Calculated properties

lithium scandium rhodium phosphide LiScRhP (F-43m, cubic) / DFT (r2SCAN) / D_calc 5.586 g/cm³ / avg. NN distance rNN 2.618 Å / a 6.045 Å / P-site bond length averaged over the 8 nearest neighbours 2.618 Å
ordered AuBr1.5Cl0.5 (Pm, monoclinic), at 8 GPa / r2SCAN+D3(BJ) / D_calc 8.686 g/cm³ / avg. NN distance rNN 2.505 Å / shortest Br–neighbor distance in the first coordination shell 2.527 Å / longest Br–X distance (X = first-shell neighbor) 2.544 Å / relative volume change -23.90 %
AlNiP (P63/mmc) / DFT (r2SCAN) / D_calc 4.774 g/cm³ / avg. NN distance rNN 2.328 Å / a 3.674 Å / c-axis lattice parameter 6.939 Å / Al-site bond length averaged over the 12 nearest neighbours 2.740 Å
ScGa3Se2Te4 (R3m, rhombohedral) / r2SCAN+rVV10 / D_calc 5.869 g/cm³ / avg. NN distance rNN 2.734 Å / a 3.937 Å / c-axis lattice parameter 58.33 Å / Ga-site bond length averaged over the 6 nearest neighbours 2.775 Å